Calculated properties

Compound  Case  Method  Remark  NQCC C_Q for ¹⁷O [MHz]
amorphous InGaZnO4 (cooled at 270 K/ps)  O atom (bonded to 2 In and 2 Zn; 3.30 Å from the defect) at an O vacancy holding one H (charge +1; as H on metal; the missing O was bonded to 2 In, 1 Ga and 1 Zn; nearest metals Ga at 1.8 Å, Zn at 2.2 Å, In at 2.6 Å, In at 2.8 Å and Ga at 3.3 Å)  HSE06 on r2SCAN geometries  such values missed their lab check; a learned potential made the glass  -4.93